DFT results

When copper aluminum ditelluride in I-42d is calculated with r2SCAN, the magnetic moment per atom is 0.00 μB/atom.
When the (101) surface of Sc3RuBr4 in Pnma is calculated with r2SCAN+rVV10, the surface energy σ is 0.16 J/m2.
We ran r2SCAN on PbZnAlF7 in C2/c and found that its modulus of elasticity in shear is 26 GPa and its Young's modulus is 70 GPa.
When the NaCu3Hf2O6(100) surface in C2/m is calculated with r2SCAN, the surface energy σ is 0.81 J/m2.